First-principles data

one Ir atom on free-standing pristine monolayer 1H-MoS2, at 2% biaxial tension, at the transition state for passing through; r2SCAN+rVV10; atom–sheet distance, measured from the sheet's mid-plane: 0.94 Å; Bader effective charge of Ir, positive for electron loss: 0.07 e; Hirshfeld-partitioned spin magnetization on Ir: 0.14 Bohr magnetons; total magnetic moment: 1 Bohr magnetons; shortest iridium–sulfur distance: 2.25 Å; shortest iridium–molybdenum distance: 2.48 Å